DFT results

Compound  Space group  Theory  Shear modulus μ [GPa]  E [GPa]
La4Zn3O9  Pnma  r²SCAN  50  130
As<sub>2</sub>Cr<sub>2</sub>CuS<sub>4</sub>  #156  r²SCAN  30  75
intermetallic WPt<sub>3</sub>  #8  r²SCAN  125  330
sodium indium telluride Na<sub>2</sub>In<sub>2</sub>Te<sub>3</sub>  #12  r²SCAN  12  31
lithium niobium fluoride Li<sub>2</sub>NbF<sub>6</sub>  #162  r²SCAN  32  81
zirconium titanium carbide ZrTi<sub>3</sub>C<sub>2</sub>  #164  r²SCAN  52  138
Sc3AsSe3  I4132  r²SCAN  42  102
copper nickel vanadium oxide CuNiVO<sub>4</sub>  #74  r2SCAN+U  48  131
iron tin boride Fe<sub>6</sub>Sn<sub>2</sub>B  #189  r²SCAN  50  134
BCs<sub>3</sub>Ga<sub>2</sub>S<sub>4</sub>Te<sub>2</sub>  #15  r2SCAN+rVV10  6  17
sodium bismuth telluride Na<sub>5</sub>Bi<sub>6</sub>Te<sub>12</sub>  #10  r2SCAN+rVV10  16  42
lanthanum ruthenium osmium silicide LaRuOsSi<sub>2</sub>  #119  r²SCAN  84  208
Co<sub>8</sub>Ga<sub>4</sub>GeSc<sub>18</sub>Si  #123  r²SCAN  52  129
K<sub>2</sub>NaO<sub>4</sub>Sb  #13  r²SCAN  34  87
NaGaO2  Pna21  r2SCAN+rVV10  33  87
Cs2TeBrClF4  C2/c  r²SCAN  5  12
Ba<sub>3</sub>H<sub>18</sub>K<sub>4</sub>Li<sub>2</sub>Mg<sub>3</sub>  #164  r²SCAN  18  44
IrGe2  P2/m  r²SCAN  86  219
Ca11LaCd10As9Se9  Cm  r2SCAN+rVV10  31  79
Al<sub>8</sub>La<sub>5</sub>O<sub>24</sub>SrTh<sub>2</sub>  #115  r²SCAN  118  296
palladium selenide Pd<sub>4</sub>Se  #114  r²SCAN  39  108
FeTa2O6  P42/mnm  r2SCAN+rVV10  87  229
titanium tantalum aluminum boride TiTa<sub>2</sub>AlB<sub>4</sub>  #194  r²SCAN  179  428
scandium tantalum carbide Sc<sub>4</sub>Ta<sub>2</sub>C<sub>5</sub>  #12  r²SCAN  129  307